r2SCAN50 gives InGaSb2 (space group Pmn21) a calculated widest gap near the Fermi level of 2.784 eV and a calculated gap between filled and empty levels of 2.784 eV. When Ga0.5In0.5Sb (alloy, F-43m) is measured, the band gap is 0.34 eV.
BLYP gives a (101)-oriented surface of tetragonal TiW4 (space group No. 87) (8.6 Å thick film) a work function of 3.68 eV.